Calculated properties

crystal; symmetry; system; method; remark; result
SnPt2S2Se4; No. 8; -; r2SCAN+D3(BJ); -; formation energy -0.5 eV per atom
KB2AsO6; No. 148; keeping the KB2SbO6 lattice; DD-PBE0; -; calculated smallest direct gap 6.860 eV
SnC; No. 186; ε_[11-20] = -0.8%, uniaxial; DFT (r2SCAN); -; mean transverse strain 0.163 %
Rh3Te4; No. 12; -; hybrid DFT (HSE06); doubtful: it includes the strain energy of another functional's geometry; formation energy -0.6 eV per atom